[ωB97M-V//ωB97X-D3(BJ)] gas-phase dissociation BH(OMe)2⁺ → B(OMe)2⁺ + H (remark: not checked against measurements): dissociation energy at 0 K = 0.26 eV